## Na2PbNiO4 (C2/c)
Boltzmann equation in r²SCAN+U results
remark: without scattering by spins
κ_L,max/κ_L,min at room temperature from the r²SCAN+U phonon BTE: 1.64
minimum over directions of the lattice thermal conductivity κ_l at room temperature from Boltzmann transport using r2SCAN with a Hubbard U correction: 3.38 W/(m·K)
average lattice thermal conductivity at room temperature (r2SCAN+U): 4.47 W/(m·K)

## K16Na2Ni9O18 (I4/mmm)
r²SCAN+U results
volume: 19.0 Å³ per atom

## Sr3Lu4O9 (P2/m)
r²SCAN0 results
enthalpy of formation: -3.40 eV atom⁻¹

## KBaInH6 (F-43m)
hybrid DFT (HSE06) results
enthalpy of formation: -0.19 eV atom⁻¹

## CsTiWO4(AsO4) (P3)
DD-r²SCANH with spin-orbit coupling results
calculated band gap: 6.24 eV

## LiMgIn3P4 (I222)
r²SCAN+rVV10 results
enthalpy of formation: -0.48 eV atom⁻¹

## Zn2GeSiN4 (I-4)
hybrid DFT (HSE06) results
calculated band gap: 3.98 eV

## Ti2InC (P63/mmc)
DFT (PBEsol) results
phonon-limited resistivity along the most conductive direction at room temperature: 8.35 uOhm cm
resistivity anisotropy ρ_max/ρ_min: 4.71
electron-phonon resistivity at 77 K in the Ziman approximation: 1.01 uOhm cm
temperature coefficient of the phonon-limited resistivity at room temperature: 0.430 % per K
τ_Drude(300 K): 34.4 fs
ħω_p (PBEsol): 3.55 eV

## InMoO4 (Cmmm)
Boltzmann equation in r²SCAN+U results
relative contribution of phonon coherences to the lattice thermal conductivity at room temperature (BTE, r2SCAN+U): 2.35 %
average frequency-normalised phonon broadening at room temperature from r2SCAN+U Boltzmann transport calculations: 2.32 %

## Mg6Zn3Ga (P63mc)
r²SCAN, from the optical spectrum results
ω_p,intra: 4.34 eV

## BeP2 (Pna21), start: r²SCAN
GW (G0W0@r²SCAN) results
calculated band gap: 2.20 eV

## Ta3O5F4 (P21)
DFT (r2SCAN) results
G: 68 GPa
elastic modulus: 169 GPa

## AuS (P21/c)
hybrid DFT (HSE06) results
calculated minimum direct energy gap: 1.08 eV

## Sc3Sb2Te (P63/mmc)
r²SCAN+rVV10 results
net magnetic moment μ: 0.00 μB/atom

## HfTaO3N (P21)
hybrid DFT (HSE06) results
net magnetic moment μ: 0.00 μB/atom

## BeGaAsTe (R3m), temperature: 300
DFT (r2SCAN) results
lattice contribution to the thermal conductivity at room temperature, maximized over direction (Boltzmann equation, r2SCAN functional): 43.30 W/(m·K)
isotopically pure average lattice thermal conductivity at room temperature (r2SCAN, BTE): 45.09 W/(m·K)
four-phonon scattering rate of heat-carrying phonons normalized to their total rate at room temperature (Boltzmann equation, r2SCAN functional): 9.0 %
phonon mean free path at 50% cumulative lattice thermal conductivity at room temperature (BTE, r2SCAN): 142.4 nm
aa component of the lattice thermal conductivity tensor at room temperature (BTE with r2SCAN force constants): 43.30 W/(m·K)
lattice thermal conductivity along the b axis at room temperature (BTE, r2SCAN): 43.30 W/(m·K)

## MgZn3Sb4 (P21)
r²SCAN+rVV10 results
bulk modulus: 53 GPa

## LiHfCdB3 (P-3m1)
DFT (r2SCAN) results
enthalpy of formation: -0.62 eV atom⁻¹

## Na6CaLaTe2 (P4/nmm)
DFT (r2SCAN) results
minimum plasma energy ħω_p over all directions: 1.10 eV
plasma frequency maximized over polarization directions: 3.19 eV
plasma frequency ω_p along a: 3.19 eV
b-axis plasma frequency: 3.19 eV
ω_p (E ∥ c): 1.10 eV
rms group velocity of electrons at the Fermi energy: 4.71 10⁵ m/s

## PbSnSbO6 (P312)
DFT (r2SCAN) results
G: 59 GPa
elastic modulus: 152 GPa

## Y5Ru2Bi (I4/mcm)
r²SCAN, from the optical spectrum results
ω_p,intra: 2.43 eV

## TiMoC2 (I41/amd), (001) facet
DFT (PBEsol) results
surface formation energy: 1.46 J/m2

## InGa5N6 (P31m), temperature: 300
Boltzmann equation in the hybrid HSE06 results
κ_l,avg (HSE06, T = 300 K): 94.3 W/(m·K)
HSE06 Boltzmann-transport lattice thermal conductivity κ_l along the poorest-conducting direction at room temperature: 92.45 W/(m·K)
lattice thermal conductivity anisotropy ratio κ_max/κ_min at room temperature (BTE, HSE06): 1.06
phonon ⟨Γ/ω⟩ at room temperature (HSE06, BTE): 0.24 %
fractional contribution of the wave-like channel to κ_ph at room temperature (BTE, HSE06 force constants): 0.37 %

## BiInO3 (Pna21), (001) facet
DFT (r2SCAN) results
remark: may be polar
surface formation energy: 0.90 J/m2